TaNb₂Co₆Ga₃ (space group Immm, No. 71) by PBEsol -> alloy formation enthalpy from the Fm3̄m parent compounds TaCo₂Ga and NbCo₂Ga -0.391 meV atom⁻¹, Poisson's ratio (Hill) 0.316, isotropic aggregate VP 5.814 km s⁻¹, speed of sound (shear waves, polycrystal) 3.015 km s⁻¹, ΘD (elastic) 430.4 K